Computed values

According to TM, Pd3In in Pm-3m has a density of states N(E) averaged over approximately EF ± 0.4 eV of 0.758 states/eV per atom. At the r²SCAN level, Cd substituting for Zn (site 1 of 3) in RhPd4Zn5 in P4/mmm (1 in 20) shows a density of states N(E) averaged over approximately EF ± 0.4 eV of 0.268 states/eV per atom. According to HSE, SrAuBi(11-20) surface in P-6m2 (11.9 Å film) has a work function Φ of 3.41 eV. According to HSE, Cs2BaCd2Se4 in C2/m has an a-axis lattice constant of 17.50 Å, a lattice parameter b of 4.542 Å and a c of 8.737 Å.